Calculations on RbKTe (P4/nmm) with PBEsol (remark: doubtful) yield a direction-averaged hole mass mh (harmonic mean) of 1.267 m₀.
With PBEsol, we obtain for SrTa2S6 (P-31m, No. 162) a direction-averaged hole mass mh (harmonic mean) of 0.609 m₀, a G_Hill of 13.27 GPa, a Hill Young's modulus EH of 36.15 GPa, an elastic modulus C11 of 93.51 GPa, an elastic modulus C12 of 53.44 GPa and an elastic modulus C13 of 35.53 GPa.